First-principles data

low-density amorphous InGaZnO₄ (5.24 g/cm³), Ga atom (bonded to 5 O; 2.85 Å from the defect) at an O vacancy holding two H (charge +2; as one H on metal and a hydroxyl; the missing O was bonded to 2 Ga and 2 Zn; nearest metals Ga at 1.8 Å, Ga at 1.9 Å, Zn at 2.6 Å, Zn at 3.4 Å and Zn at 3.6 Å)
functional: r²SCAN
remark: such values missed their lab check; a learned potential made the glass; includes a lasting rearrangement of the glass; the sign means little, as η is near 1
⁷¹Ga NMR quadrupolar coupling parameter C_Q: 21.2 MHz
asymmetry parameter η of the electric field gradient tensor: 0.99